Simulation summary

r2SCAN+rVV10 run on centrosymmetric orthorhombic (Pbcn) HfO2 with Gd dopants on 6.25% of the metal sites and dopant-compensating vacancies on 1.56% of the O sites, lattice-matched to the polar phase's (001) plane under -2% biaxial strain, own minimum-energy orientation, cation disorder from a single Hf30Gd2O63 SQS finished: effective coordination number of gadolinium = 5.7, mean bond length at Gd sites = 2.273 Å, effective coordination number of hafnium = 5.7, mean bond length at Hf sites = 2.072 Å, effective coordination number of oxygen = 2.9, mean bond length at O sites = 2.078 Å